Computed values

Crystal  Symmetry  Case  Method  Result  expt.
Mn$_{2}$IrRh$_{2}$PtAl$_{2}$  No. 115  P-4m2 order with 67% unlike pairs  r2SCAN  cell length a 4.278 Å; unit-cell parameter c 6.048 Å; ρ 11.36 g/cc; mean NN distance 2.609 Å  -
C2H4FNS  P-1  at 1 GPa  HSE06+D3  cell length a 5.006 Å; lattice parameter b 5.743 Å; ρ 1.617 g/cc; mean NN distance 1.187 Å; longest H–X distance (X = first-shell neighbor) 1.093 Å  -
MgCdSeTe  R3m  -  HSE06  cell length a 4.430 Å; unit-cell parameter c 21.76 Å; ρ 4.625 g/cc; mean NN distance 2.686 Å; shortest Cd–X distance (X in the first shell) 2.665 Å; longest Cd–X distance (X = first-shell neighbor) 2.787 Å  -
NiRh$_{7}$Pd$_{2}$  No. 5  -0.8% biaxial strain in the (001) plane  PBEsol  cell length a 4.579 Å; lattice parameter b 13.26 Å; unit-cell parameter c 4.633 Å; ρ 12.39 g/cc; mean NN distance 2.600 Å; shortest Ni–X distance (X in the first shell) 2.587 Å  -
FeBi$_{2}$O$_{6}$  No. 58  at 10 GPa  r2SCAN  cell length a 5.367 Å; lattice parameter b 4.968 Å; unit-cell parameter c 8.578 Å; ρ 8.272 g/cc; mean NN distance 1.917 Å; shortest Bi–X distance (X in the first shell) 2.129 Å  -
MnFeCu2Te4  P-42m  -  r2SCAN  cell length a 5.844 Å; unit-cell parameter c 6.024 Å; ρ 6.040 g/cc; mean NN distance 2.598 Å  -
Y$_{4}$Au$_{3}$Zn  No. 123  -1% biaxial strain in the (001) plane  r2SCAN  cell length a 3.547 Å; unit-cell parameter c 14.42 Å; ρ 9.262 g/cc; mean NN distance 3.078 Å; shortest Au–X distance (X in the first shell) 3.062 Å; longest Au–X distance (X = first-shell neighbor) 3.665 Å  -
Pb$_{2}$HgSnTeSe$_{3}$  No. 6  -  r2SCAN  cell length a 7.662 Å; lattice parameter b 4.292 Å; unit-cell parameter c 7.685 Å; ρ 7.793 g/cc; mean NN distance 2.898 Å; interaxial angle β in the conventional cell 112.2 deg  -
calcium selenite (CaSeO$_{3}$)  No. 14  +1.5% biaxial strain in the (010) plane  r2SCAN  cell length a 6.497 Å; lattice parameter b 6.765 Å; unit-cell parameter c 8.314 Å; ρ 3.808 g/cc; mean NN distance 1.839 Å; shortest O–X distance (X in the first shell) 1.702 Å  -
KScBi$_{2}$O$_{6}$  No. 146  R3 order with 25% unlike pairs  HSE06  cell length a 5.811 Å; unit-cell parameter c 14.62 Å; ρ 6.966 g/cc; mean NN distance 2.144 Å  -
Pb2ZrSnO6  Pm  -  r2SCAN  cell length a 4.170 Å; lattice parameter b 4.125 Å; unit-cell parameter c 8.298 Å; ρ 8.382 g/cc; mean NN distance 2.105 Å; interaxial angle β in the conventional cell 90.91 deg  -
NbRuCo  No. 194  -  r2SCAN  cell length a 4.216 Å; unit-cell parameter c 5.307 Å; ρ 10.28 g/cc; mean NN distance 2.507 Å  -
YZrCo$_{2}$  No. 123  -  PBEsol  cell length a 3.196 Å; unit-cell parameter c 6.555 Å; ρ 7.392 g/cc; mean NN distance 2.737 Å  -
carbon diselenide (CSe$_{2}$)  No. 136  at 3 GPa, started as P42/mnm  HSE06+D3  cell length a 5.094 Å; unit-cell parameter c 5.725 Å; ρ 3.799 g/cc; mean NN distance 1.680 Å; shortest interatomic distance involving C 1.680 Å  -
wurtzite beryllium oxide  No. 186  -1.2% uniaxial strain along [1-100]  HSE06  cell length a 2.666 Å; unit-cell parameter c 4.370 Å; ρ 3.066 g/cc; mean NN distance 1.630 Å; shortest Be–X distance (X in the first shell) 1.630 Å; longest Be–X distance (X = first-shell neighbor) 1.649 Å  unstrained BeO (hexagonal, P63mc): a = 2.7, c = 4.384 Å; unstrained BeO (α, P63mc): density 3.01 g/cm³
C$_{14}$H$_{4}$S$_{12}$  No. 2  -2% biaxial strain in the (001) plane  r2SCAN+D3(BJ)  cell length a 6.035 Å; lattice parameter b 6.254 Å; unit-cell parameter c 12.41 Å; ρ 2.086 g/cc; mean NN distance 1.436 Å; shortest H–X distance (X in the first shell) 1.083 Å  -
monoclinic CaTiP2O8  C2/m  -  HSE06  cell length a 8.040 Å; lattice parameter b 5.213 Å; unit-cell parameter c 7.051 Å; ρ 3.124 g/cc; mean NN distance 1.622 Å; interaxial angle β in the conventional cell 91.09 deg  -
Hf$_{2}$CoSi$_{2}$  No. 12  +3% biaxial strain in the (001) plane  r2SCAN  cell length a 10.04 Å; lattice parameter b 3.959 Å; unit-cell parameter c 9.250 Å; ρ 9.823 g/cc; mean NN distance 2.455 Å; shortest Hf–X distance (X in the first shell) 2.671 Å  -
TiV$_{4}$Mo  No. 65  -  r2SCAN  cell length a 4.290 Å; lattice parameter b 12.98 Å; unit-cell parameter c 3.057 Å; ρ 6.780 g/cc; mean NN distance 2.558 Å  -
ordered Ga$_{0.625}$Al$_{0.375}$As  No. 8  at 8 GPa  r2SCAN  cell length a 26.48 Å; lattice parameter b 3.883 Å; unit-cell parameter c 6.713 Å; ρ 5.118 g/cc; mean NN distance 2.381 Å; shortest As–X distance (X in the first shell) 2.379 Å  -
C$_{4}$H$_{4}$As$_{8}$  No. 14  -  r2SCAN  cell length a 9.791 Å; lattice parameter b 6.395 Å; unit-cell parameter c 12.73 Å; ρ 3.539 g/cc; mean NN distance 1.626 Å; interaxial angle β in the conventional cell 129.9 deg  -
Fe$_{5}$Co$_{6}$Ga  No. 71  -  PBEsol  cell length a 3.971 Å; lattice parameter b 5.614 Å; unit-cell parameter c 11.92 Å; ρ 8.779 g/cc; mean NN distance 2.413 Å  -
C$_{8}$H$_{20}$AsLiO$_{4}$  No. 15  at 6 GPa  r2SCAN+D3(BJ)  cell length a 11.71 Å; lattice parameter b 7.222 Å; unit-cell parameter c 11.05 Å; ρ 1.866 g/cc; mean NN distance 1.193 Å; shortest C–X distance (X in the first shell) 1.083 Å  -
hexagonal vanadium diboride  -  -0.8% biaxial strain in the (0001) plane  r2SCAN  cell length a 2.963 Å; unit-cell parameter c 3.030 Å; ρ 5.230 g/cc; mean NN distance 1.902 Å; shortest B–X distance (X in the first shell) 1.711 Å; longest B–X distance (X = first-shell neighbor) 1.711 Å  unstrained VB2 (C32, P6/mmm): a = 3, c = 3.06 Å; unstrained VB2 (hexagonal, P6/mmm): density 5.1 g/cm³ (theoretical density)